First-principles data

1. pristine tungsten (110) substrate, Cl atom (in Cl3W; bonded to W, and to W of the surface; one of 2 alike) of the adsorbed product of the step WCl4* → WCl3* + Cl* (earlier: WCl5 dissociates at its bond to Cl), 0.88 nm⁻² coverage: r²SCAN+rVV10 (remark: the product may have lower forms) bond length Cl-W 2.44 Å, bond length Cl-W (to the surface) 2.63 Å, height above the adsorbate-free surface's top heavy atom 2.7 Å
2. hexagonal vanadium aluminum carbide (P63/mmc, No. 194), vacancy-mediated Au diffusion, substitutional on the Al site, paired with V_Al: DFT-r2SCAN (remark: this method missed its lab check) activation energy of diffusion at a fixed vacancy concentration 0.79 eV
3. diffusion of the pair of substitutional Cl and a vacancy on Ru sites along the Σ5 (210)[001] symmetric tilt grain boundary in CsCl-type RuAl: DFT-r2SCAN (remark: not checked against measurements) migration barrier (along [1-20]) 4.32 eV
4. Sc,W-codoped polar orthorhombic ZrO2 (Pca2₁) with 12.5% Sc and 6.25% W on the cation sites, fully relaxed at zero stress, one Zr26Sc4W2O64 special quasirandom structure, uniform switching path that exchanges the polar and spacer layers: HSE06 on r²SCAN+rVV10 geometries (remark: another path to the same state is lower) calculated band gap (at the transition state) 4.31 eV
5. diffusion of the pair of substitutional S and a vacancy on Si sites along the coincidence interface of Si-terminated CoSi2(111) with β-Si3N4(0001), 4:1 lattice match, 0° rotation, strains of -1.2% and -1.2% in Si3N4: DFT-PBEsol (remark: the same calculation in r2SCAN missed its lab check; an idealized interface; depends on the coverage, as the cell is narrow) segregation energy from the same defect in bulk CoSi2 (negative if bound) -0.65 eV
6. an adlayer of Cp on Al-terminated D023-ZrAl3(110), 1.47 nm² cell: rev-vdW-DF2 work function (0.7 per nm²) 4.05 eV, mean Bader charge per adsorbate (0.7 per nm²) -0.78 e, work function (1.4 per nm²) 3.99 eV, mean Bader charge per adsorbate (1.4 per nm²) -0.79 e, work function (2.0 per nm²) 4.01 eV, mean Bader charge per adsorbate (2.0 per nm²) -0.79 e
7. Ga-Zn-O in the amorphous phase (Ga:Zn at. ratio 2:1), O atom (bonded to 2 Ga and 1 Zn; 2.48 Å from the defect) at interstitial H (charge +1; as a hydroxyl; nearest metals Ga at 2.4 Å, Ga at 2.4 Å, Ga at 2.6 Å, Ga at 2.9 Å and Ga at 2.9 Å): DFT-r2SCAN (remark: such values missed their lab check; a learned potential made the glass; includes a lasting rearrangement of the glass) quadrupole coupling C_Q of ¹⁷O 6.03 MHz, field-gradient asymmetry η 0.55
8. amorphous indium gallium zinc oxide with an atomic ratio of In:Ga:Zn = 1:4:1, O atom (bonded to 1 In, 1 Ga and 1 Zn; 3.15 Å from the defect) at interstitial H (charge -1; as H on metal; nearest metals Ga at 1.6 Å, Zn at 2.7 Å, Ga at 3.1 Å, Ga at 3.2 Å and Zn at 3.3 Å): HSE06 on r²SCAN geometries (remark: such values missed their lab check; a learned potential made the glass; usually not the lowest form at this charge) quadrupole coupling C_Q of ¹⁷O 4.93 MHz
9. 4H-silicon carbide, C-Cl pair (C_Si–Cl_C), 4H polytype, charge 0, Cs symmetry, atom: the defect's C, with 3 C as neighbours: DFT-r2SCAN on-site force constant (stiffest axis, with all other atoms held) 23.9 eV/Å², on-site force constant (middle axis, with all other atoms held) 23.4 eV/Å², on-site force constant (softest axis, with all other atoms held) 11.7 eV/Å²
10. wurtzite-type AlN(0001) layer contacted on both sides by grounded TiC(110) electrodes, 8 cation planes thick, rock-salt TiC strained to fit the film, single domain, at the interface that the polarization points toward: r²SCAN+rVV10 (remark: not checked against measurements; an electrode reconstructed; an interface reacted) areal density of contacts from the film's Al to the electrode's Ti 21.6 per nm², shortest length of contacts from the film's Al to the electrode's Ti 2.60 Å, mean length of contacts from the film's Al to the electrode's Ti 2.95 Å
11. sphalerite (zinc sulphide), Cl on the S site (Cl_S), charge +1, atom: Zn with 3 S at 2.28 to 2.29 Å and 1 Cl at 2.57 Å, 2.6 Å from the defect: DFT-r2SCAN Bader charge of Zn (ground state) 0.96 e, change in the Bader charge of Zn (from the perfect crystal) 0.02 e
12. Ge(110), with one H on each top Ge atom, etch step (*Ge)(*GeH)2GeBr + HBr(g) → (*Ge)(*GeH)GeBr2 + *GeH2 (HBr breaking the Ge-Ge chain bond), 1.36 nm² cell: r²SCAN+rVV10 (remark: its k-points omit Γ, so the gap may be too wide) highest occupied level of the slab (before the step, relative to vacuum) -5.20 eV, lowest unoccupied level of the slab (before the step, relative to vacuum) -3.09 eV, highest occupied level of the slab (after the step, with any gaseous product gone, relative to vacuum) -5.38 eV, lowest unoccupied level of the slab (after the step, with any gaseous product gone, relative to vacuum) -3.93 eV
13. cubic molybdenum (Im-3m, No. 229), pair of substitutional Cu and Cl atoms on the Mo sublattice, 108-site supercell, pair separation 2.87 Å, lattice-site separation 3.15 Å, 4 common host neighbors: PBEsol on rescaled r²SCAN geometries (remark: the same calculation in r2SCAN missed its lab check on indium's pairs in Cu and Ag) binding energy (positive if they attract) 0.394 eV
14. Rh(acac)(CO)2* → Rh(acac)(CO)* + CO* on Rh(111) with 15.9 Zn per nm² preadsorbed, 1.57 nm² cell, acac: acetylacetonate: harmonic transition-state theory on optB88-vdW//rev-vdW-DF2 (remark: the same calculation in rev-vdW-DF2 missed its lab check on clean surfaces' barriers; may be too fast, as any rise to the separated fragments isn't counted) log10 of the forward rate constant in s⁻¹ (200 °C) 4.8, log10 of the forward rate constant in s⁻¹ (300 °C) 6.3, log10 of the forward rate constant in s⁻¹ (400 °C) 7.3, log10 of the reaction probability per collision from the gas (300 °C) -2.3
15. beta-silicon nitride, Ge-Hf pair (Ge_Si–Hf_Si), spin state with total moment 0 μB for defect charge 0 and 1 μB for defect charge -1: DFT-r2SCAN (remark: one charge is never the lowest (negative U); the pair isn't bound at some charges; this method missed its lab check) transition level above valence band (0/-1) 4.03 eV, transition level below conduction band (0/-1) 0.96 eV
16. interfacial In dangling bond backed by two P and one O, with Cl added, in Al2O3 on In-terminated InP(001), 0.4 Å into InP from interface 1 (cation-terminated top (001) face of InP, in contact with Al2O3): DFT-HSE06 (remark: one site in one model; the passivant also bonds to other atoms) net spin moment (charge state 0) 0.00 μB, length of the Cl atom's shortest bond, to In (charge state 0) 2.557 Å, intrinsic atomic orbital (IAO) charge of the Cl atom (charge state 0) -0.28 e
17. reaction Al(CH3)3* → Al(CH3)2* + CH3* on Al/Sc-terminated Al3Sc(111) precovered with 2.5 (MeCp) per nm², supercell area of 2.03 nm²: rev-vdW-DF2 (remark: the surface itself rearranges; the layer rearranges into a higher form than its reference, and a lower one may exist; may include a further rebuilding of the surface) Al-C distance in the transition state (breaking bond) 2.77 Å, magnitude of the transition state's imaginary frequency (rigid slab) 149 cm-1, net Bader charge on the adsorbate in the transition state -0.97 e, zero-point correction to the forward barrier 0.01 eV
18. oxidative addition Pt(CH3)2(g) + GeH4(g) → PtH(GeH3)(CH3)2(g): PBE0-D3(BJ)//ωB97X-D3(BJ) (remark: the same calculation in ωB97M-V missed its lab check on transition metals' reaction enthalpies; a species has a lower, rearranged form; the bond is only partly broken in the product) reaction enthalpy at 298 K -83.0 kJ/mol
19. ordered Hf0.5Zr0.5O2 (Pc, No. 7), Al-C pair (Al_Hf–C_O), polar ortho. phase, Hf and Zr (001) planes stacked alternately, O site of coordination number 3, net charge 0, C1 defect symmetry: HSE06 at r²SCAN's lattice bond length C-O (at the defect) 1.467 Å, mean distance from Al to 2 O neighbours (for the defect's Al) 1.791 Å
20. Mn substituting for Cu at the coincidence interface of Al-terminated θ-CuAl2(001) with TiN(001), one solute atom per 0.72 nm², matched at 1:4 surface cells, rotated by 0°, TiN strained by 0.3% and 0.3%: DFT-r2SCAN (remark: not checked against measurements; an idealized interface, with no sites tried inside the TiN) free-surface segregation energy from a substitutional site in bulk CuAl2 (negative if bound) (solute on the TiN fracture surface) 2.71 eV
21. single Ni adatom at a triangular-microfacet step edge (B step) on the (111) face of Pd: transition-state theory on PBEsol (remark: the same calculation in r2SCAN+rVV10 missed its lab check on barriers) rate per path of descending the step by a hop (25 °C) 0.98 s⁻¹, rate per path of descending the step by a hop (100 °C) 310 s⁻¹, rate per path of descending the step by a hop (250 °C) 220000 s⁻¹, rate per path of descending the step by a hop (400 °C) 8.5e+06 s⁻¹
22. dissociation of adsorbed Al(C2H5)3Cl into Al(C2H5)3* and Cl* on Al-terminated NiAl(100): r²SCAN+rVV10//rev-vdW-DF2 (remark: this method puts whole depositions too far uphill) reaction energy (each species adsorbed separately) -0.16 eV
23. aqueous-phase attack of the H2F3⁻ ion that cleaves the Si–N bond of Si(NHSiH3)(NH2)2-NHSiH3 (a cluster representing silicon nitride), microsolvated by 3 extra waters, 1 mol/L etchant, associative route: ωB97M-V/SMD//B3LYP-D4 (remark: this method missed its lab check; probably overstates the barrier, as another protonated group would leave first; ωB97M-V's Si-N barriers are far below those from measured etch rates) gas-phase electronic part of the Gibbs energy barrier at 25 °C 65.1 kJ/mol, continuum solvation part of the Gibbs energy barrier at 25 °C -29.1 kJ/mol, zero-point part of the Gibbs energy barrier at 25 °C 3.4 kJ/mol, thermal enthalpy part of the Gibbs energy barrier at 25 °C -2.7 kJ/mol, entropic (-TΔS) part of the Gibbs energy barrier at 25 °C 5.3 kJ/mol
24. GeO2 in the amorphous state, reaction Ge-O + CH3OH → Ge-OCH3 + H-O of one molecule with one Ge-O bond, initial state with the molecule next to one 1.75 Å bond chosen for a low-lying TS, where the attacked Ge has 4 O neighbors and the leaving O has 2 Ge, at 113° to that bond: r²SCAN+rVV10 (remark: a learned potential made the glass) Bader charge of the attacked Ge 2.53 e, Bader charge of the leaving O -1.23 e, Bader charge of the molecule's O -1.19 e, Bader charge of the transferred H 0.66 e
25. MoN (Pnma), Fe on N's site, rich limits set by the pure elements or spontaneous vacancies, ignoring other compounds: RPBE on r²SCAN geometries (remark: not checked against measurements; the perfect host can distort, which makes this less sure) solution energy (Mo-rich, Fe from bulk Fe) 3.87 eV, solution energy (N-rich, Fe from bulk Fe) 4.30 eV
26. germanium-doped Hf0.75Zr0.25O2 in the polar Pca2_1 phase, Ge on 6.25% of cation sites, zero stress, single Hf23Zr7Ge2O64 SQS, homogeneous polarization switching via the tetragonal phase: DFT (LDA) (remark: the same calculation in r2SCAN+rVV10 missed its lab check; real films switch at far lower fields) intrinsic coercive field from the path's steepest slope (forward) 10.7 MV/cm, intrinsic coercive field from the path's steepest slope (backward) 10.9 MV/cm
27. hydroxylated wurtzite ZnO(0001) (5.6 bridging OH/nm²), C atom (bonded to 3 H and Si; one of 2 alike) of intact adsorbed SiMe2(NMe2)2, 0.92 nm⁻² coverage: HSE06 ΔSCF on r²SCAN+rVV10 geometries (remark: not checked against measurements; the slab has an unscreened polarization field; a bond of the surface opens) core-level C 1s binding-energy shift (relative to C bonded to 3 H and Si in gaseous SiMe2(NMe2)2) -2.66 eV
28. bare In0.5Ga0.5As (110) substrate, surface In atom (bonded to 3 As, and to F of the adsorbate; 0.5 Å below the adsorbate-free surface's top heavy atom) beside reacted SF6 (split into F3S (with no bond to the surface), F (on In), F (on As) and F (on Ga)), 0.69 nm⁻² coverage: r²SCAN ΔSCF on r²SCAN+rVV10 geometries (remark: its lab check passed, but had no case like this; the alloy is an ordered stand-in; other products may be lower) core-level In 3d5/2 binding-energy shift (relative to the substrate's own line) 0.33 eV, initial-state part of the In 3d5/2 shift (relative to the substrate's own line) 0.04 eV, final-state (screening) part of the In 3d5/2 shift (relative to the substrate's own line) 0.29 eV
29. HCl-mediated In–O bond scission in [In(OH)3–OSi(OH)3]⁻ (In silicate cluster model) in water, with 3 extra waters treated explicitly, 1 mol L⁻¹ preassembled etchant, metal first coordinates the incoming group: ωB97M-V/C-PCM//B3LYP-D4 (remark: this method missed its lab check; includes the metal's uptake of water; the metal may hold too few waters; forms with a further bridge, which can be much lower, were left out) Gibbs energy of the reactant complex relative to the separated reactants (25 °C) -79.2 kJ/mol, Gibbs energy of the second transition state relative to the separated reactants (2 H transfers, 25 °C) -71.5 kJ/mol
30. amorphous indium gallium zinc oxide with an atomic ratio of In:Ga:Zn = 3:2:1, O atom (bonded to 2 In and 1 Ga; 3.97 Å from the defect) at an O vacancy (charge +2; the missing O was bonded to 1 In, 1 Ga and 1 Zn; nearest metals In at 2.2 Å, Ga at 2.5 Å, Zn at 2.7 Å, Zn at 2.7 Å and In at 3.5 Å): HSE06 on r²SCAN geometries (remark: such values missed their lab check; a learned potential made the glass) quadrupole coupling C_Q of ¹⁷O 4.04 MHz
31. amorphous In-Zn oxide (In:Zn = 1:3), O atom (of a hydroxyl; neighbours Zn at 2.04 Å (which has 5 O), Zn at 2.10 Å (4 O), Zn at 2.15 Å (4 O), In at 2.63 Å (4 O); H at 0.988 Å; 0.99 Å from the defect) at interstitial H (charge -1; as a hydroxyl; nearest metals Zn at 2.3 Å, Zn at 2.4 Å, Zn at 2.5 Å, Zn at 2.5 Å and Zn at 2.5 Å): DFT-r2SCAN (remark: not checked against measurements; a learned potential made the glass; it may ionize in a larger cell; metals trap two of the electrons, and in HSE06 such forms are almost never as stable as charge +1; without the cell's charged background, about 0.2 eV higher per unit of positive charge; with the core hole its sign may differ) initial-state O 1s binding-energy shift (relative to its element's mean in the defect-free film) 1.00 eV, initial-state O 1s binding-energy shift (relative to the same atom without the defect) 0.57 eV
32. pristine Ru(0001) slab, band of the antisymmetric deformation of CH3 bonded to Al (2 modes per cell) at the reacting site after the step AlMe3 → AlMe2* + Me*, 1.0 nm² surface cell: rev-vdW-DF2 (remark: such values missed their lab check in r2SCAN+rVV10; the product may have lower forms) harmonic wavenumber (intensity-weighted mean) 1392 cm-1